Calculated properties

BLYP gives AuBaMg (P-6m2) a lowest zone-center optical phonon frequency (negative if imaginary) of 54.21 1/cm. r²SCAN gives Al3P2N (P-4m2) a lowest zone-center optical phonon frequency (negative if imaginary) of 98.40 1/cm, a direction-averaged lattice contribution to the thermal conductivity at 300 K of 29.48 W/(m K), a phonon thermal conductivity perpendicular to the c-axis at 300 K of 33.67 W/(m K) and an average lattice thermal conductivity of the isotopically pure crystal at 300 K of 29.49 W/(m K).